Simulation summary

Calculations on Ni substituting for Fe in Sr3Fe3Si2SbO14 (P321) (1 in 6) with HSE (remark: not the ground state) yield a substitution energy of 2.2 eV.
Calculations on Zn substituting for Al in In2AlSb3 (P1) (1 in 6) with HSE yield a substitution energy of 0.0 eV.
Calculations on Ni substituting for Ir in LiSr3IrO6 (R-3c) (1 in 4) with GGA-PBEsol (remark: doubtful) yield a substitution energy of 0.5 eV.
With HSE, we obtain for a substitutional lithium impurity at the gallium site in CaZn3Ga (#107) (sublattice concentration 1/5) (remark: doubtful: it includes the strain energy of another functional's geometry) a substitution energy of 0.9 eV.
With PET-OMat-S (machine-learned potential), we obtain for a substitutional iron impurity at the manganese site (next to 12 Ni) in Mn2CoNi5 (#123) (sublattice concentration 1/8) a substitution energy of 0.1 eV.
Calculations on Ta substituting for Mo in V2MoSe6 (P-1) (1 in 4) with r2SCAN+D3(BJ) yield a substitution energy of -0.8 eV.
With SCAN, we obtain for a substitutional mercury impurity at the silver site in chalcopyrite AgGaS2 (sublattice concentration 1/8) (remark: doubtful: it includes the strain energy of another functional's geometry) a substitution energy of 1.4 eV.
Calculations on a substitutional ruthenium impurity at the iron site in ScMnFe4 (#216) (sublattice concentration 1/16) with r²SCAN yield a substitution energy of -0.5 eV.
Calculations on I substituting for Te in VPt2Se4Te2 (C2/m) (1 in 6) with r2SCAN+D3(BJ) yield a substitution energy of 0.0 eV.
Calculations on a substitutional gold impurity at the aluminum site in tetragonal Pt3Al (#127) (sublattice concentration 1/8) with SevenNet-l3i5 (machine-learned potential) yield a substitution energy of 3.3 eV.
With r2SCAN+rVV10, we obtain for a substitutional zinc impurity at the copper site (next to 3 Ag and 9 Cu) in Ag3Cu2 (#166) (sublattice concentration 1/16) (remark: doubtful: it includes the strain energy of another functional's geometry) a substitution energy of -0.4 eV.
With optB86b-vdW, we obtain for S substituting for P in NiAs-type AlP (P63/mmc) (1 in 24) (remark: doubtful: it includes the strain energy of another functional's geometry) a substitution energy of -1.4 eV.